DFT results

Crystal & Symmetry & System & Method & Result & experiment \\
\hline
rhombohedral AsAlNP & R3m, no. 160 & - & LDA & lowest optical-branch frequency at the BZ center (negative for an imaginary mode) 121.0 cm^-1 & - \\
Heusler AuAgZn$_2$ & - & - & revPBE & lowest optical-branch frequency at the BZ center (negative for an imaginary mode) 118.7 cm^-1 & - \\
rock-salt ScSb & Fm-3m & +2% uniaxial strain along [001], other dimensions held & SevenNet-0 (machine-learned potential) & lowest optical-branch frequency at the BZ center (negative for an imaginary mode) 118.5 cm^-1 & - \\
orthorhombic GeSiO$_4$ & Cmmm, no. 65 & -0.5% (100) biaxial strain & PBE & lowest optical-branch frequency at the BZ center (negative for an imaginary mode) 182.5 cm^-1; direction-averaged optical dielectric constant 3.906 & - \\
trigonal Zn$_2$SSe & P3m1, no. 156 & uniaxial strain ε = +1.5% along [11$\bar{2}$0] & PET-OMat-S (machine-learned potential) & lowest optical-branch frequency at the BZ center (negative for an imaginary mode) 61.81 cm^-1 & - \\
SnGeO4 & Cmmm & +3% biaxial strain in the (001) plane, other dimensions held & SevenNet-l3i5 (machine-learned potential) & lowest optical-branch frequency at the BZ center (negative for an imaginary mode) 148.9 cm^-1 & - \\
rhombohedral Ga$_2$Al$_3$N$_4$As & R3m, no. 160 & - & MACE-MPA-0 (machine-learned potential) & lowest optical-branch frequency at the BZ center (negative for an imaginary mode) 38.33 cm^-1 & - \\
half-Heusler MgAuSn & F$\bar{4}$3m, no. 216 & pressure: 6 GPa & PBE & lowest optical-branch frequency at the BZ center (negative for an imaginary mode) 145.5 cm^-1 & - \\
trigonal GeSSe & P3m1, no. 156 & - & LDA & lowest optical-branch frequency at the BZ center (negative for an imaginary mode) 141.2 cm^-1 & - \\
orthorhombic SnTiN$_2$Cl$_2$ & Pmm2, no. 25 & - & PBE+D3(BJ) & lowest optical-branch frequency at the BZ center (negative for an imaginary mode) -151.0 cm^-1; direction-averaged optical dielectric constant 7.074; isotropically averaged refractive index n(λ → ∞) 2.660 & - \\
rhombohedral Y$_2$Hf$_3$C$_4$P & R3m, no. 160 & - & PET-MAD-S 1.6 (machine-learned potential) & lowest optical-branch frequency at the BZ center (negative for an imaginary mode) 66.13 cm^-1 & - \\
cubic SrTiO3 & Pm-3m & +1.5% uniaxial strain along [111], other dimensions held & rigid-ion Morse (force field) & lowest optical-branch frequency at the BZ center (negative for an imaginary mode) 156.1 cm^-1 & - \\
Sr2TiSnO6 & I4/m & on the lattice of Sr2HfSnO6 & PBE & lowest optical-branch frequency at the BZ center (negative for an imaginary mode) -44.16 cm^-1; direction-averaged optical dielectric constant 5.183; isotropically averaged refractive index n(λ → ∞) 2.277; optical birefringence (extraordinary minus ordinary) 0.014 & - \\
cubic Cu$_2$AuSn & F$\bar{4}$3m, no. 216 & - & PET-OMat-S (machine-learned potential) & lowest optical-branch frequency at the BZ center (negative for an imaginary mode) 85.97 cm^-1 & - \\
hexagonal diamond Si & - & - & GFN1-xTB (tight binding) & lowest optical-branch frequency at the BZ center (negative for an imaginary mode) 90.35 cm^-1 & - \\
rhombohedral Li$_2$BrI & R3m, no. 160 & - & PET-OMat-S (machine-learned potential) & lowest optical-branch frequency at the BZ center (negative for an imaginary mode) 32.86 cm^-1 & - \\
tetragonal KNaTa$_2$O$_6$ & P4/mmm, no. 123 & - & r2SCAN & lowest optical-branch frequency at the BZ center (negative for an imaginary mode) -54.36 cm^-1 & - \\
gamma-ZrH & P42/mmc & at 12 GPa & PBEsol & lowest optical-branch frequency at the BZ center (negative for an imaginary mode) 152.2 cm^-1 & - \\
hexagonal close-packed Ni & - & - & LDA & lowest optical-branch frequency at the BZ center (negative for an imaginary mode) 146.0 cm^-1 & - \\
trigonal SiGe & P$\bar{3}$m1, no. 164 & +4.5% (0001) biaxial strain & revPBE & lowest optical-branch frequency at the BZ center (negative for an imaginary mode) 48.15 cm^-1 & - \\
tetragonal ZrTiO$_4$ & I$\bar{4}$m2, no. 119 & +2% (001) biaxial strain & LDA & lowest optical-branch frequency at the BZ center (negative for an imaginary mode) -181.5 cm^-1; direction-averaged optical dielectric constant 5.665; isotropically averaged refractive index n(λ → ∞) 2.380; optical birefringence (extraordinary minus ordinary) -0.146 & ZrTiO4 (Pbcn): refractive index 2.2 (film, at 500 nm) \\
tetragonal NbSF$_2$ & P4/mmm, no. 123 & - & SevenNet-l3i5 (machine-learned potential) & lowest optical-branch frequency at the BZ center (negative for an imaginary mode) 103.6 cm^-1 & - \\
rhombohedral RuTiSi$_4$ & R$\bar{3}$m, no. 166 & - & MACE-MPA-0 (machine-learned potential) & lowest optical-branch frequency at the BZ center (negative for an imaginary mode) 111.4 cm^-1 & - \\
Sn2GeSiO8 & Pmmm & - & rigid-ion Morse (force field) & lowest optical-branch frequency at the BZ center (negative for an imaginary mode) -217.6 cm^-1 & - \\
YAl4N5 & I4/mmm & - & PBEsol & lowest optical-branch frequency at the BZ center (negative for an imaginary mode) -159.5 cm^-1 & - \\
trigonal Hg$_3$SeTe$_2$ & P$\bar{3}$m1, no. 164 & - & PET-OMAD-S (machine-learned potential) & lowest optical-branch frequency at the BZ center (negative for an imaginary mode) -48.15 cm^-1 & - \\
half-Heusler HfPtSn & - & lattice fixed to that of TiPtSn & r2SCAN & lowest optical-branch frequency at the BZ center (negative for an imaginary mode) 177.1 cm^-1; direction-averaged optical dielectric constant 13.96; isotropically averaged refractive index n(λ → ∞) 3.737; optical birefringence (extraordinary minus ordinary) 0.000 & - \\
WC-type NbN & P-6m2 & +0.5% uniaxial strain along [0001] & LDA & lowest optical-branch frequency at the BZ center (negative for an imaginary mode) 531.1 cm^-1 & - \\
orthorhombic Ge$_2$SSe & Pmn2$_1$, no. 31 & - & rev-vdW-DF2 & lowest optical-branch frequency at the BZ center (negative for an imaginary mode) 34.96 cm^-1 & - \\
rhombohedral AgLi$_3$Se$_2$ & R$\bar{3}$m, no. 166 & - & PBEsol & lowest optical-branch frequency at the BZ center (negative for an imaginary mode) -47.59 cm^-1 & - \\
hexagonal LaAu$_2$ & P6/mmm, no. 191 & - & r2SCAN & lowest optical-branch frequency at the BZ center (negative for an imaginary mode) 49.35 cm^-1 & - \\
CdZnSeTe & R3m & - & r2SCAN & lowest optical-branch frequency at the BZ center (negative for an imaginary mode) 39.66 cm^-1 & - \\